Within r2SCAN on HSE06 geometries, Pt on Ti's site in tetragonal SrTiO3 in I4/mcm (charge +1, spin 1/2, about C1 symmetry, nucleus: O with 2 Ti at 1.88 to 2.04 Å and 2 Sr at 2.66 to 2.68 Å, 4.24 Å from the atom with the most spin) (remark: some of the distortion may be the host's own; in a test radical the isotropic part was over 25% off the all-electron value) is found to have an isotropic ¹⁷O hyperfine coupling a of -3.59 MHz and an axial ¹⁷O hyperfine coupling b (A∥ = a + 2b) of -3.98 MHz.
Within harmonic transition-state theory on r2SCAN+rVV10//rev-vdW-DF2, the splitting of surface-bound SiClCH3 into surface-bound SiCH3 and one chlorine adatom on the silicon/titanium-terminated (131) face of C54 TiSi2 (a-axis shortest, c-axis longest) (remark: the same calculation in rev-vdW-DF2 missed its lab check on barriers) is found to have a log10 of the forward rate constant in s⁻¹ (200 °C) of 11.5, a log10 of the forward rate constant in s⁻¹ (300 °C) of 11.6, a log10 of the forward rate constant in s⁻¹ (400 °C) of 11.6 and a log10 of the backward rate constant in s⁻¹ (300 °C, per site at unit coverages) of 1.5.
An In atom (bonded to 5 O; to 6 O without the defect; 2.83 Å from the defect) at an O vacancy holding one H (charge +1; as H on metal; the missing O was bonded to 3 In and 1 Ga; nearest metals Ga at 1.9 Å, In at 2.3 Å, In at 2.5 Å, In at 2.8 Å and In at 3.5 Å) in amorphous In-Ga-Zn oxide (In:Ga:Zn = 10:1:1) was studied in HSE06 on r2SCAN geometries (remark: such values missed their lab check, which had only other elements; a learned potential made the glass), where its quadrupole coupling C_Q of ¹¹⁵In equals 274 MHz.
Within ωB97M-V/SMD//B3LYP-D4, the Si-H bond cleavage of cluster Si(GeH3)3-H (SiGe model) by F⁻(aq) with NH4⁺(aq) (associative reaction path, 1 M etchant as a preformed complex, 3 added explicit waters) (remark: this method missed its lab check; the change with temperature is unreliable) is found to have a Gibbs energy barrier at 80 °C (largest rise from the reactants or any minimum reached first) of 114.1 kJ/mol and a log10 of the Eyring rate per bond in s⁻¹ (80 °C, 1 mol/L of preassociated etchant) of -4.0.
one F atom on freestanding O-doped porous graphene (one C₆ ring removed, O substituting for the 6 rim atoms) (at the point of landing) was studied in r2SCAN+rVV10, where its distance from the sheet's mid-plane equals 1.71 Å, its Bader charge of F equals -0.61 e, its magnetic moment in the PAW sphere of F equals 0.04 μB, its shortest distance from the guest F to the sheet's C equals 1.45 Å, its largest displacement of an atom of the sheet equals 0.39 Å and its net spin moment equals 1 μB.
Within HISS, V_Si near the polar-face nitrided SiO2–4H-SiC interface (0.6 Å into the 4H-SiC from interface 1, the Si face, (0001), of 4H-SiC against nitrided SiO2, at a site bonded to 3 C + 1 N) (remark: one site in one model; the same calculation in HSE06 missed its lab check) is found to have a transition level above valence band of 4H-SiC (-2/-3) of 3.43 eV.
tetragonal PbTiO3 with Fe replacing Ti at the 180° domain wall on (110) (a and b fixed to the SrTiO3 lattice, q = -1, defect site (0.5, 0.5, 0.5) in the paraelectric reference cell, 91 Å² of wall per defect) was studied in r2SCAN+rVV10 (remark: not checked against measurements; uncorrected for its images' field, which can attract the wall), where its barrier for the wall to step through the defect (easier direction) equals 0.148 eV, its barrier for the wall to step through the defect (harder direction) equals 0.148 eV, its highest overall climb for the wall to pass the defect (easier direction) equals 0.365 eV and its highest overall climb for the wall to pass the defect (harder direction) equals 0.365 eV.
Within RPBE, PtCoO2 in R-3m (delafossite structure, in shear on (0001) along [0-110], other stresses relaxed) is found to have a true shear stress (at 35.9% shear strain) of 27.3 GPa, a true shear stress (at 36.8% shear strain) of 25.9 GPa and a true shear stress (at 38.5% shear strain) of 0.02 GPa.
Mg on Hf's site next to W on Hf's site in monoclinic HfO2 in P21/c (charge -2, spin 1, about C1 symmetry, nucleus: W with 7 O at 1.96 to 2.22 Å, part of the defect and with the most spin) was studied in DD-PBE0 on HSE06 geometries (remark: transition-metal guests' couplings missed their lab check; the orbital term is left out, and may be large; the isotropic part lacks core polarization), where its axial ¹⁸³W hyperfine coupling b (A∥ = a + 2b) equals 10.4 MHz.
Zr on Al's site at the 1/2⟨110⟩ 60° dislocation in aluminum in Fm-3m, no. 225 (dislocation with b = 1/2⟨110⟩ lying along ⟨110⟩ in the (111) slip plane, defect–image distance 8.5 Å along the line) was studied in r2SCAN on PBEsol geometries (remark: this method missed its lab check), where its binding energy to the dislocation (positive if they attract) equals 0.37 eV.
Pt_Si associated with H near the HfO2/SiO2/Si0.75Ge0.25(001) interface, Si0.75Ge0.25 strained to Si (3.1 Å into the Si0.75Ge0.25 from interface 1, its upper (001) face against SiO2) was studied in hybrid DFT (HSE06) (remark: one site in one model; shallow levels aren't counted), where its stable charge with the Fermi level at the VBM of Si0.75Ge0.25 equals 0.00 e and its stable charge with the Fermi level at the CBM of Si0.75Ge0.25 equals -1 e.
Within PW6B95-D3(BJ)//ωB97X-D3(BJ), the gas-phase oxygen atom transfer (OAT) reaction of Pt(CH3)2(CO) with N2O forming PtO(CH3)2(CO) and N2 (remark: the same calculation in ωB97M-V missed its lab check on transition metals' reaction enthalpies) is found to have a reaction enthalpy at 298 K of -39.4 kJ/mol.
an O-vacancy defect with H and F added, near the a-Al2O3/a-InGaZnO4 heterointerface (d_int = 5.1 Å (in a-Al2O3, from interface #1)) was studied in hybrid DFT (HSE06) (remark: one site in one model), where its net spin moment (charge state +1) equals 1 μB and its largest Hirshfeld spin of one atom, on H (charge state +1) equals 0.43 μB.
Within TASK, N-on-O substitution close to the Al2O3/Al0.25Ga0.75N(0001) heterointerface (Ga-face (0001) Al0.25Ga0.75N/a-Al2O3 interface 1, site 4.7 Å into the Al2O3, bonded to 3 Al) (remark: one site in one model; includes a wider rearrangement of the stack; the same calculation in HSE06 missed its lab check) is found to have an effective correlation energy U (charge +2) of 1.67 eV, an effective correlation energy U (charge +1) of -1.01 eV and an effective correlation energy U (charge 0) of 0.93 eV.
Within harmonic transition-state theory on rev-vdW-DF2, SiHCl3* → SiCl3* + H* on Cl-precovered Ni/Si-terminated NiSi(111) (6.9 Cl/nm²) (A = 1.16 nm²) (remark: this method missed its lab check on clean surfaces' barriers; the barrier may be too high, as the path starts above the reactants' lowest state; the layer rearranges into a higher form than its reference, and a lower one may exist; may be too fast, as any rise to the separated fragments isn't counted) is found to have a log10 of the forward rate constant in s⁻¹ (200 °C) of 0.7, a log10 of the forward rate constant in s⁻¹ (300 °C) of 2.6, a log10 of the forward rate constant in s⁻¹ (400 °C) of 4.0 and a log10 of the reaction probability per collision from the gas (300 °C, if the layer doesn't block it) of -10.4.
aqueous Si–N bond cleavage in SiF3-NHSi(OH)3 (Si3N4 cluster model) by H2O with the assistance of H3PO4 (3 added explicit waters, c(etchant) = 1 mol/L, along the associative path) was studied in ωB97M-V/SMD//B3LYP-D4 (remark: this method missed its lab check; in ωB97M-V/SMD it lies below a neighboring minimum, so is no barrier from that side), where its Gibbs energy of the fourth transition state relative to the separated reactants (H transfer, 25 °C) equals -28.2 kJ/mol and its Gibbs energy of the fifth transition state relative to the separated reactants (2 H transfers, 25 °C) equals 22.0 kJ/mol.
A Ti atom (in C8H20N2Ti; bonded to 2 N, and to 2 O of the surface) of the adsorbed product of the step O-H* + O-Ti(NEt2)3* → (O)2Ti(NEt2)2* + HNEt2 (earlier: Ti(NEt2)4 binds at O-H and loses NEt2 as HNEt2) on hydroxylated anatase TiO2(001), with 4.7 terminal OH per nm² (coverage 0.78 per nm²) was studied in r2SCAN ΔSCF on r2SCAN+rVV10 geometries (remark: its lab check passed, but had no case like this; the real surface's full reconstruction is left out; its calibration, in a metal, may not carry over; the product may have lower forms; less sure for a transition metal in a compound), where its core-level Ti 2p3/2 binding energy (from the vacuum level of the adsorbate-free surface, calibrated to one measured line) equals 461.88 eV.
subsurface interstitial F under the Sc-terminated ScSi(010) surface (axes c < a < b, 1.7 F atoms/nm², most stable site 2.15 to 4.3 Å deep) was studied in rev-vdW-DF2, where its height of F above the clean surface's top atoms equals -3.80 Å, its distance from F to the nearest Sc equals 2.19 Å, its distance from F to the nearest Si equals 2.58 Å and its Bader charge of F equals -0.88 e.
Within r2SCAN ΔSCF on r2SCAN+rVV10 geometries, a surface Pt atom (bonded to 2 H and 9 Pt; 0.1 Å above the adsorbate-free surface's top heavy atom) beside reacted SiH4 (split into SiH (on Pt) and 3 × H (on Pt)) on bare Pt(111) (coverage 0.94 per nm²) (remark: its lab check passed, but had no case like this; other products may be lower) is found to have a core-level Pt 4f7/2 binding energy (from the Fermi level, calibrated to one measured line) of 71.03 eV, a core-level Pt 4f7/2 binding-energy shift (relative to the substrate's own line) of -0.03 eV, an initial-state part of the Pt 4f7/2 shift (relative to the substrate's own line) of -0.31 eV and a final-state (screening) part of the Pt 4f7/2 shift (relative to the substrate's own line) of 0.28 eV.
The band of the antisymmetric Si-H stretch of SiH2 bonded to two Ge (one mode per cell) at the reacting site before the step SiH2* → SiH* + H* (bridging neighbouring atoms of two dimers in one row (Ge and Ge)) on otherwise clean Si(001)-(2×1) surface (simulation cell of 2.4 nm²) was studied in r2SCAN+rVV10 (remark: not checked against measurements), where its infrared intensity (per cell, field normal to the surface) equals 28 km/mol.
Within r2SCAN+rVV10 on rescaled r2SCAN geometries, P trapped at a vacancy of Si in titanium monosilicide in Pnma, no. 62 (vacancy creation plus P insertion beside 2 Si and 7 Ti, PH3 dissociating to supply P and give off H2, removed Si at the pure element's chemical potential) (remark: not checked against measurements) is found to have a solution energy (without zero-point energy) of -0.66 eV and a solution energy (with zero-point energy from r2SCAN) of -0.84 eV.
Within PBEsol ΔSCF on r2SCAN+rVV10 geometries, an O atom (bonded to 3 Pd of the surface) of reacted O3 (split into O2 (on Pd) and O (on Pd)) on bare (111)-oriented palladium surface (adsorbate coverage of 0.95 per nm²) (remark: other products may be lower) is found to have a core-level O 1s binding energy (from the Fermi level, calibrated to one measured line) of 529.80 eV.
A Pt substitutional on C (Pt_C) in vanadium aluminum carbide in P6_3/mmc, no. 194 was studied in optB86b-vdW on r2SCAN geometries (remark: not checked against measurements), where its solution energy (against bulk Pt and diamond) equals 5.38 eV.
Br interstitial migration in ditantalum nitride in P-31m, no. 162 (1 bar Br2 atmosphere, fastest transport direction, lying in the (001) plane, ideal dilute solution assumed, compound formation excluded) was studied in RPBE + harmonic transition-state theory on rescaled r2SCAN geometries and vibrations (remark: not checked against measurements; the lowest interstitial has a host atom off its site, which may take a high barrier to reach; in the undisturbed crystal it would dissolve less, bind to vacancies more strongly and perhaps move faster; the small cell strains the interstitial, raising its energy; the small cell strains the saddle, raising its energy; reaching this path from the most stable site may cost more), where its log10 of the permeability in atoms/(m s) (100 °C) equals -98.1, its log10 of the permeability in atoms/(m s) (400 °C) equals -47.1 and its log10 of the permeability in atoms/(m s) (800 °C) equals -23.4.
Within hybrid DFT (HSE06), interstitial H near the interfaces of the Hf0.5Zr0.5O2/SiO2/Si(001) structure (0.3 Å into the amorphous SiO2 from interface 4, the lower (001) face of Si against SiO2, bonded to 1 O at charge +1, bonded to 1 Si at charge -1, Fermi level at the VBM of Si, against H2 molecules) (remark: one site in one model; its depth differs with its charge; not checked against measurements) is found to have a formation energy (charge +1) of 0.33 eV.
Within DD-PBE0 on HSE06 geometries, F on O's site next to Li on Ga's site in beta-Ga2O3 in C2/m (charge +1, spin 1, on the Ga site with 4 O at a mean 1.84 Å and the O site with 3 Ga at a mean 1.91 Å, about Cs symmetry) is found to have a net spin on all the F atoms of 0.00 electrons, a net spin on all the Ga atoms of -0.04 electrons, a net spin on all the Li atoms of -0.01 electrons and a net spin on all the O atoms of 2.04 electrons.
Antisite Si on the C sublattice (SiC) in 3C-silicon carbide in F-43m, no. 216 (3C stacking, Q = +1 e, electron spin 1/2, symmetry ≈ Cs) was studied in PBEsol on HSE06 geometries, where its net spin on all the C atoms equals 0.58 electrons and its net spin on all the Si atoms equals 0.42 electrons.
Within r2SCAN+rVV10, the band of the bend of OH bonded to Si (mixed with the Si-O stretch of OH bonded to Si; motion of the slab's own bonds; the 3rd highest in wavenumber of 3 such; 2 modes per cell) at the reacting site before the step O-H* + SiH3(NiPr2) → O-SiH3* + HNiPr2 on amorphous SiO2 surface with 4.1 OH groups per nm² (simulation cell of 1.5 nm²) (remark: such values missed their lab check in r2SCAN+rVV10; one small patch, and a learned potential made the glass) is found to have a harmonic wavenumber of the band's lowest mode of 846 cm-1, a harmonic wavenumber of the band's highest mode of 878 cm-1, a harmonic wavenumber (as seen by a field normal to the surface) of 853 cm-1 and a harmonic wavenumber (as seen by a field parallel to the surface) of 863 cm-1.
Within RPBE//rev-vdW-DF2, Al(CH3CH(CH2)CH3)3 adsorbed on Al/Ni-terminated NiAl(110) precovered with 6.1 Cl per nm² (1.64 nm² cell) (remark: the same calculation in rev-vdW-DF2 missed its lab check on clean surfaces; the layer rearranges into a higher form than its reference, and a lower one may exist; an adsorbed state may be short-lived; it may split as it lands; the search may have missed a lower arrangement of the layer; it binds differently on the clean surface) is found to have a change in adsorption energy from the clean surface (positive if weaker) of 0.46 eV.
Within DFT (r2SCAN), a complex of a C substitutional on O and a W substitutional on Hf (CO–WHf) in ordered Hf0.5Zr0.5O2 in Pc, no. 7 (ferroelectric orthorhombic phase with alternating (001) planes of Hf and Zr, q = 0, at the O site neighboring 2 Hf at 2.04–2.13 Å and 1 Zr at 2.17 Å) is found to have a Bader charge of Zr (one atom 3.4 Å from the defect's centre) of 2.67 e, a Bader charge of O (one atom 3.5 Å from the defect's centre) of -1.32 e and a Bader charge of O (one atom 3.6 Å from the defect's centre) of -1.34 e.
an intermediate of the gas-phase ligand exchange MoF5 + Al(N(CH3)2)3 → Mo(N(CH3)2)F4 + Al(N(CH3)2)2F (doublet, with both the old and the new bonds) was studied in ωB97X-D3(BJ), where its Mo-F distance (bond that the reaction breaks) equals 2.09 Å, its Mo-F Mayer bond order (bond that the reaction breaks) equals 0.39, its Al-N distance (bond that the reaction breaks) equals 1.99 Å, its Al-N Mayer bond order (bond that the reaction breaks) equals 0.52, its Mo-N distance (bond that the reaction forms) equals 2.09 Å and its Mo-N Mayer bond order (bond that the reaction forms) equals 0.76.
An O atom (bonded to 3 In and 1 Zn at 2.04 to 2.28 Å) (the lower in coupling of 2 such) in amorphous In-Zn oxide (In:Zn = 2:1) (defect-free, quenched sample 7) was studied in r2SCAN with semicore states (remark: such values missed their lab check; a learned potential made the glass), where its quadrupole coupling C_Q of ¹⁷O equals -1.33 MHz.